BaAgBiS3 (P21/m) by DFT (PBEsol) → calculated lowest direct bandgap 1.156 eV
beta-cesium lead tribromide, -2% uniaxial strain parallel to [001] by DFT (PBEsol) → calculated lowest direct bandgap 1.592 eV